Formula; Method; Result
atomic oxygen on a +8% strained Pb(111) surface; r2SCAN (VASP, free layers: 2, layers: 4, spin orbit: False); "adsorption energy of atomic oxygen at 1/4 monolayer coverage -1.93 eV; change in surface work function upon adsorption of 1/4 ML 0.035 eV; perpendicular stretch frequency ν⊥ of O adatoms at 1/4 ML 242 cm-1"
Ga dopant occupying Si site 3 in plane 1 of an amorphous Ti0.50Si0.50 contact to Si (4 Ti and 2 Si nearest neighbors, sample 6); a tunnelling model on HSE06 with spin–orbit coupling; log10(contact resistivity in ohm-cm²) -8.33
As migration along the O-Si⁴⁺-O path at the Si(111)/SiO2 interface (model D, around site 5, Si-O-Si angles 129° and 155°); PET-MAD (a learned potential); "E_f (relative to the atom in c-Si) 3.43 eV; total-energy change for the migration step 1.23 eV"
Sb hopping along Si²⁺-Si²⁺-O at a Si(110)/SiO2 interface, model A (entry 42: Si-Si 2.34 Å, Si-O-Si 145°) at +6.0% strain; PET-MAD (a learned potential); "total-energy change for the migration step -1.06 eV; Em 0.139 eV"
Se-on-Si defect in atomic layer 2 (site 1, next to 4 Si atoms) of the Si/amorphous Co0.50Si0.50 junction, sample 2; HSE06 with spin–orbit coupling (our DFT code); "segregation energy ΔE_seg vs. bulk -1.70 eV; change in electron Schottky barrier height -0.773 eV"
reaction between F2(H3SiO)Si-OSiH3 and HF; B3LYP-D4 (Psi4); "activation barrier 0.866 eV; ΔEr -0.045 eV"
Se impurity occupying Si site 1 in layer 2 of an amorphous Ti0.50(Si,Ge)0.50 contact to Si0.5Ge0.5 (2 Ge and 2 Si neighbors, wide sample 4); r2SCAN (VASP, relaxed); "segregation energy ΔE_seg vs. bulk -1.27 eV; change in electron Schottky barrier height -0.0334 eV; dopant-induced volume change 8.68 Å3"
Σ5(310) tilt boundary in molybdenum with carbon occupying interstices 1 and 2 and sulfur replacing the large-volume host atom; PET-MAD (a learned potential); "segregation energy per defect -1.18 eV; grain boundary excess volume 1.77 Å"
Al-on-Si defect in atomic layer 4 (site 4, next to 4 Si atoms) of the Si/amorphous Ti0.50Si0.50 junction, sample 9; HSE06 with spin–orbit coupling; "segregation energy ΔE_seg vs. bulk -1.22 eV; change in electron Schottky barrier height 0.660 eV"
boron jump along the Si⁰-Si²⁺-O linkage (entry 32, Si-Si = 2.36 Å, Si-O-Si = 142°) with its Si²⁺ replaced by Sn in model A of the Si(001)-SiO2 interface strained by -5.0%; PET-MAD (a learned potential); "E_f (relative to the atom in c-Si) 1.76 eV; total-energy change for the migration step 0.658 eV"
O2 on Os(0001) at -3% strain, with oxygen at 3/4 ML; PET-MAD (a learned potential); "E_act (O2 diss.) 0.00 eV; adsorption energy of dissociatively adsorbed O2 -4.14 eV"
O hopping along O-Si⁴⁺-CH2(for O) in amorphous SiO2, model A (around 79: Si-O-Si 137° and 138°); PET-MAD (a learned potential); "total-energy change for the migration step -3.89 eV; Em 1.38 eV"
a Σ5 twist (100) grain boundary in Mo, second form, with its tight atom taken out; r2SCAN (VASP, on a learned potential's structure, coarse mesh); "segregation energy per defect -1.96 eV; grain boundary energy per unit area 2.90 J/m^2"
In impurity with 4 germanium and 3 silicon neighbors in a cavity of the amorphous Ti0.33(Si,Ge)0.67 overlayer contacting the Si0.5Ge0.5 substrate (site 1 of sample 1); r2SCAN (VASP, relaxed, spin orbit: False); "segregation energy ΔE_seg vs. bulk -0.664 eV; change in electron Schottky barrier height -0.0921 eV; dopant-induced volume change 5.96 Å3"
pathway for Ga(SH) insertion into the H3Si-SnH3 bond; CCSD(T) (Psi4, jul-cc-pV(D+d)Z); "insertion activation energy ΔE‡ 116.23 kJ/mol; energy change of the reaction -56.80 kJ/mol"
P for Si in plane 5 (site 8, with 4 Si as neighbours) at a contact of amorphous Ti0.50Si0.50 on Si, wide sample 1; HSE06 with spin–orbit coupling; "segregation energy ΔE_seg vs. bulk -0.3 eV; change in electron Schottky barrier height -0.445 eV"